First-principles data

| formula | system | theory | remark | result |
|---|---|---|---|---|
| perovskite-type SrHfO3 with 2 Ta on the Hf sublattice and 1 vacancy on the Sr sublattice per 8 formula units | most favorable arrangement found, cell and ions relaxed, space group P1, referred to pseudo-cubic axes a ≤ b ≤ c | PBEsol on r2SCAN+rVV10 geometries | not checked against measurements | mean Born effective charge of Ta along a 7.12 e; mean Born effective charge of Ta along b 7.04 e; mean Born effective charge of Ta along c 7.10 e; mean Born effective charge of O along a -2.80 e; mean Born effective charge of O along b -2.79 e; mean Born effective charge of O along c -2.84 e |
| anatase TiO2 with 2 Ga for Ti and 2 Ta for Ti in 8 formula units | lowest arrangement found, stress-free, space group C2/m, the ideal anatase cell's axes a ≤ b | PBEsol on r2SCAN+rVV10 geometries | not checked against measurements | mean Born effective charge of Ta along a 6.02 e; mean Born effective charge of Ta along b 5.76 e; mean Born effective charge of Ta along c 6.63 e; mean Born effective charge of O along a -2.88 e; mean Born effective charge of O along b -2.82 e; mean Born effective charge of O along c -2.57 e |
| SrHfO3 (perovskite, 8 f.u.) with 1 Sc-for-Hf and 1 Ta-for-Hf substitutions | minimum-energy configuration among those sampled, fully optimized, P-1 symmetry, a ≤ b ≤ c in pseudocubic notation | PBEsol on r2SCAN+rVV10 geometries | not checked against measurements | mean Born effective charge of Ta along a 6.79 e; mean Born effective charge of Ta along b 6.90 e; mean Born effective charge of Ta along c 7.02 e; mean Born effective charge of Sc along a 4.52 e; mean Born effective charge of Sc along b 4.49 e; mean Born effective charge of Sc along c 4.55 e |
| rutile-phase TiO2 containing 1 Al and 1 Ta in place of Ti atoms per 8 formula units | most stable structure found, monoclinic Cm, (110) film epitaxially constrained to IrO2, axes referred to ideal rutile with a ≤ b | PBEsol on r2SCAN+rVV10 geometries | not checked against measurements; for one orientation of the dopants | mean Born effective charge of Ta along a 7.13 e; mean Born effective charge of Ta along b 7.13 e; mean Born effective charge of Ta along c 8.00 e; mean Born effective charge of O along a -2.93 e; mean Born effective charge of O along b -2.93 e; mean Born effective charge of O along c -3.17 e |
| TiO2 (anatase, 8 f.u.) with Ti partially replaced by 2 Sc and 2 Ta | most stable configuration found, cell and ions fully relaxed, P-1 symmetry, ideal anatase axes (a ≤ b) | PBEsol on r2SCAN+rVV10 geometries | not checked against measurements | mean Born effective charge of Ta along a 6.04 e; mean Born effective charge of Ta along b 6.17 e; mean Born effective charge of Ta along c 6.64 e; mean Born effective charge of O along a -2.91 e; mean Born effective charge of O along b -2.95 e; mean Born effective charge of O along c -2.63 e |
| rutile-phase TiO2 containing 1 Y and 1 Ta in place of Ti atoms per 16 formula units | lowest-energy configuration found, relaxed to zero stress, space group Cm, parent rutile axes with a ≤ b | PBEsol on r2SCAN+rVV10 geometries | not checked against measurements; the rutile cell can't hold a distortion that may lower it | mean Born effective charge of Ta along a 7.43 e; mean Born effective charge of Ta along b 7.43 e; mean Born effective charge of Ta along c 8.62 e; mean Born effective charge of O along a -3.06 e; mean Born effective charge of O along b -3.06 e; mean Born effective charge of O along c -3.64 e |
| TiO2 (anatase, 16 f.u.) with Ti partially replaced by 1 Be and 2 Ta | relaxed to zero stress, lowest-energy configuration sampled, SG P1, axes as in ideal anatase, a ≤ b | PBEsol on r2SCAN+rVV10 geometries | not checked against measurements | mean Born effective charge of Ta along a 7.79 e; mean Born effective charge of Ta along b 7.25 e; mean Born effective charge of Ta along c 6.48 e; mean Born effective charge of Ti along a 6.37 e; mean Born effective charge of Ti along b 6.33 e; mean Born effective charge of Ti along c 5.59 e |